Simulation summary

| Crystal | Symmetry | Theory | Computed minimum direct energy gap [eV] |
|---|---|---|---|
| Ca3Lu4O9 | #146 | HSE | 5.38 |